{"formula": "orthorhombic BaF4Ni", "sg": "Cmc2_1", "case": "+0.75% [100] uniaxial strain", "xc": "LAK", "remark": "doubtful", "electron effective mass m* [m₀]": 1.91}
{"formula": "monoclinic N6TiZr5", "sg": "C2/m", "case": "+4.5% [001] uniaxial strain", "xc": "PW91", "electronic density of states near the Fermi level (within about 0.4 eV) [states/eV per atom]": 0.366}